r2SCAN+rVV10 gives amorphous SiBCN (atomic ratio Si:B:C:N = 48:17:24:11, mass density 2.721 g cm⁻³) (remark: a learned potential made the glass) an isotropic pressure of -0.9 GPa.
r2SCAN+rVV10 predicts that amorphous Si0.345B0.5N0.155:H (16 at.% H, mass density 2.162 g cm⁻³) (remark: a learned potential made the glass) has an isotropic pressure of -0.7 GPa.
r2SCAN+rVV10 gives amorphous Si:H (27 at.% H, mass density 2.090 g cm⁻³) (remark: a learned potential made the glass) an isotropic pressure of 2.3 GPa.
r2SCAN+rVV10 predicts that amorphous SiC9 (mass density 3.299 g cm⁻³) (remark: a learned potential made the glass; the glass is under strong stress) has an isotropic pressure of 12.5 GPa.
r2SCAN+rVV10 gives amorphous C:H (42 at.% H, mass density 2.461 g cm⁻³) (remark: a learned potential made the glass; the glass is under strong stress) an isotropic pressure of 29.5 GPa.
r2SCAN+rVV10 gives amorphous C:H (28 at.% H, mass density 2.044 g cm⁻³) (remark: a learned potential made the glass) an isotropic pressure of 5.2 GPa.
r2SCAN+rVV10 predicts that amorphous Si92H8 at 2.207 g/cm³ (remark: a learned potential made the glass) has an isotropic pressure of -0.3 GPa.
r2SCAN+rVV10 gives amorphous B0.932N0.068:H (27 at.% H, mass density 1.881 g cm⁻³) (remark: a learned potential made the glass; the alloy has partly unmixed) an isotropic pressure of 2.5 GPa.
r2SCAN+rVV10 predicts that amorphous SiC (atomic ratio Si:C = 58:42, mass density 2.481 g cm⁻³) (remark: a learned potential made the glass) has an isotropic pressure of -8.5 GPa.
r2SCAN+rVV10 gives amorphous Si0.134B0.866:H (33 at.% H, mass density 1.526 g cm⁻³) (remark: a learned potential made the glass) an isotropic pressure of -1.2 GPa.
r2SCAN+rVV10 gives amorphous Si0.323B0.452N0.226:H (7 at.% H, mass density 2.657 g cm⁻³) (remark: a learned potential made the glass) an isotropic pressure of 4.3 GPa.
r2SCAN+rVV10 predicts that amorphous Si0.317C0.683:H (18 at.% H, mass density 2.434 g cm⁻³) (remark: a learned potential made the glass) has an isotropic pressure of 1.3 GPa.